DFT results

crystal & symmetry & system & method & remark & result \\
\hline
PbSnO3 & R-3 & - & derived from AMSET without the carriers' screening of phonons (r2SCAN's bands fitted to HSE06's, with spin-orbit coupling), and from the phonons' Boltzmann equation (r2SCAN+rVV10) & - & peak figure of merit with electrons at 900 K for the lattice scaled from 300 K 0.21 \\
rocksalt NiO & - & start: r²SCAN & spin-polarised G0W0@r2SCAN & - & margin from the conduction edge up to the lowest empty d level by G0W0 from r2SCAN 0.23 eV \\
Ca3Al2O6 & R3c, No. 161 & - & r2SCAN meta-GGA & - & bulk modulus 104 GPa \\
ErBiO3 & R3c, No. 161 & - & HSE06 hybrid DFT & - & density 8.83 g/cm³; energy above competing phases 45 meV/atom \\
CuIn2AsS2 & I-4m2, No. 119 & - & r2SCAN meta-GGA & without scattering by electrons & lattice thermal conductivity along a at 300 K by the Boltzmann equation in r2SCAN 6.76 W/(m K); lattice thermal conductivity along b at 300 K by the Boltzmann equation in r2SCAN 6.76 W/(m K); lattice thermal conductivity along c at 300 K by the Boltzmann equation in r2SCAN 4.77 W/(m K); mean lattice thermal conductivity with one isotope of each element at 300 K by the Boltzmann equation in r2SCAN 6.11 W/(m K); lattice thermal conductivity in its best direction at 300 K by the Boltzmann equation in r2SCAN 6.76 W/(m K) \\
KCu5V3O13 & P-1 & - & r2SCAN+U & - & largest atomic moment 0.72 μB; magnetisation 0.00 T; lead of parallel spins over the best other order -9 meV per magnetic atom \\
OsAl2 & I4/mmm & - & r2SCAN with independent particles and HSE06's gap & - & spread of the onset of absorption between polarisations 0.07 eV; electronic permittivity by independent particles 13.35; limiting solar efficiency of a film 500 nm thick 6.4 %; absorption coefficient at 589 nm 0.00 per μm \\
Mg4GeSi & R-3m & temperature: 300 & Boltzmann equation in PET-MAD, on a structure that the potential relaxed and DFT didn't & - & share of the lattice thermal conductivity that is tunnelling between modes at 300 K by the Boltzmann equation in a learned potential 3.47 %; share of the heat-carrying phonons' scattering that is by four-phonon collisions at 300 K by the Boltzmann equation in a learned potential 4.7 %; free path beyond which half of the heat is carried at 300 K by the Boltzmann equation in a learned potential 26.8 nm; lattice thermal conductivity along a at 300 K by the Boltzmann equation in a learned potential 6.80 W/(m K); lattice thermal conductivity along b at 300 K by the Boltzmann equation in a learned potential 6.80 W/(m K); lattice thermal conductivity along c at 300 K by the Boltzmann equation in a learned potential 6.18 W/(m K) \\
KSn & I41/acd, No. 142 & - & strained cells' stresses (r2SCAN) & - & longitudinal modulus, as AMSET was given it 27 GPa \\
InAsTe3 & Cm, No. 8 & treated as non-magnetic & r2SCAN+rVV10 & - & volume 30.6 Å³/atom \\
AuCrO4 & P-1, No. 2 & temperature: 300 & Boltzmann equation in PET-OMat, on a structure that the potential relaxed and DFT didn't & without scattering by spins & mean lattice thermal conductivity at 300 K by the Boltzmann equation in a learned potential 6.75 W/(m K); lattice thermal conductivity in its best direction at 300 K by the Boltzmann equation in a learned potential 9.91 W/(m K); lattice thermal conductivity in its worst direction at 300 K by the Boltzmann equation in a learned potential 2.23 W/(m K); ratio of the best direction's lattice thermal conductivity to the worst's at 300 K by the Boltzmann equation in a learned potential 4.44; mean lattice thermal conductivity with one isotope of each element at 300 K by the Boltzmann equation in a learned potential 6.75 W/(m K); lattice thermal conductivity along a at 300 K by the Boltzmann equation in a learned potential 5.23 W/(m K) \\
La4B2N5 & C2/m, No. 12 & - & isotropic Eliashberg theory in r2SCAN & - & superconducting temperature by isotropic Eliashberg theory 0.0 K \\